We ran r2SCAN on Al4Pd3NiLa2 (space group No. 115) and found that its La 5d projected DOS at the Fermi level (states/eV per La atom) is 1.03, its La 4f projected DOS at the Fermi level (states/eV per La atom) is 0.085, its Ni 3d projected DOS at the Fermi level (states/eV per Ni atom) is 0.68, its Pd 4d projected DOS at the Fermi level (states/eV per Pd atom) is 0.20 and its Al 3p projected DOS at the Fermi level (states/eV per Al atom) is 0.71. We ran r2SCAN on Pd5TiGe (space group No. 123) and found that its absorption cross section per unit volume of a small sphere in water from 400 to 700 nm is 9.5 μm²/μm³ and its absorption cross section per unit volume of a small sphere in water from 700 to 1350 nm is 2.5 μm²/μm³. We ran r2SCAN on GaAgMg2Ba (space group No. 107) and found that its λ at the reflectance dip is 600 nm and its reflectance at the dip is 61 %. When Sn3GaPd4Sr2 (space group No. 115) is calculated with r2SCAN, the interband part of Im ε(ω) at a photon energy of 0.5 eV is 75, the interband part of Im ε(ω) at a photon energy of 0.75 eV is 50, the interband part of Im ε(ω) at a photon energy of 1 eV is 31, the interband part of Im ε(ω) at a photon energy of 1.25 eV is 21, the interband part of Im ε(ω) at a photon energy of 1.5 eV is 18 and the interband part of Im ε(ω) at a photon energy of 2 eV is 8.2.